According to r2SCAN, orthorhombic Hf$_3$TiN [Amm2] (remark: doubtful: the cell and its end members may not have kept one structure) has an energy of mixing ΔE$_{mix}$ (reference states: Ti$_4$N and Hf$_4$N, both in space group Cmmm) of 27.49 meV per atom.